Computed values

Compound	Symmetry	Method	V/N [Å3/atom]
Y$_{20}$InSi$_{11}$	Amm2	DFT (r2SCAN)	25.1